Compound; Space group; Case; Functional; Remark; Result
hexagonal Hf₃Ti₂In₃(112̄0) slab; P6₃/mcm, no. 193; 8.2 Å thin film; r2SCAN; -; surface formation energy 1.82 J/m2
monoclinic In₆Ga₂As₇Sb; Cm, no. 8; Mg_In defect (site 2 of 6), 1 in every 18 substituted; HSE06; doubtful: it includes the strain energy of another functional's geometry; energy of substitution 0.10 eV
Cd4Zn2STe5; Cm; P substituting for Te (site 1 of 5), 1 in 15; PET-OMAD-S+D3(BJ) (machine-learned potential); -; energy of substitution 0.90 eV
BaMgAg2In; I-4m2; Cs substituting for Ba, 1 in 5; r2SCAN; -; "lattice parameter a 4.611 angstrom; lattice parameter c 12.69 angstrom; ⟨d_NN⟩ (dopant site, 16-fold coordination) 3.774 angstrom; volume change per atom 1.453 %"